We ran HSE on YScAl2N4 [P4/mmm] and found that its formation energy is -1.25 eV/atom. When Ca2Rh3In [R-3m] is calculated with GGA-PBEsol, the formation energy is -0.45 eV/atom.